When ordered AlP$_{0.2}$Sb$_{0.8}$ in No. 160 is calculated with PET-OMat-S (machine-learned potential), the elastic modulus C$_{44}$ is 26.29 GPa, the polycrystalline Poisson's ratio ν (Hill average) is 0.266, the Vickers hardness (empirical model) is 4.432 GPa, the polycrystalline longitudinal elastic wave velocity v$_{l}$ is 4.894 km s⁻¹, the shear sound speed (polycrystalline) is 2.765 km s⁻¹ and the Θ$_{D}$ (elastic) is 300.7 K.